First-principles data

ZrTaC2 [P4/mmm]
functional: PBE
remark: doubtful: it includes the strain energy of another functional's geometry
ΔH_mix relative to ZrC (Fm3̄m) and TaC (Fm3̄m): -4.543 meV/atom